Q: What does HSE06 give for Al8AsP3Sb4 (I-4m2) (remark: doubtful: it includes the strain energy of another functional's geometry)?
A: The Al2AsSb–Al2PSb mixing energy (P-4m2 endmembers as reference) is 1.373 meV per atom.

Q: What does PET-MAD-S 1.6 (machine-learned potential) give for neutral Mo on the Se site (site 2 of 3) in MoNbSe3Te (P3m1, No. 156) (+0.8% biaxial strain in the (0001) plane of the ordered structure, 24-atom supercell, referenced to the pure elements) (remark: doubtful: it includes the strain energy of another functional's geometry)?
A: The defect formation energy is 4.30 eV.